First-principles data

With optB88-vdW//rev-vdW-DF2, we obtain for the reaction Ru(C6H6)(chd)* → Ru(chd)* + C6H6* on Ru(0001) precovered with 3.8 NH per nm² (1.59 nm² cell, chd: 1,3-cyclohexadiene) (remark: the same calculation in rev-vdW-DF2 missed its lab check on clean surfaces' barriers; the path may rise further; any barrier to entering the layer is left out; only an estimate, as no saddle converged) an energy of the transition state relative to the gas-phase reactant of -0.13 eV.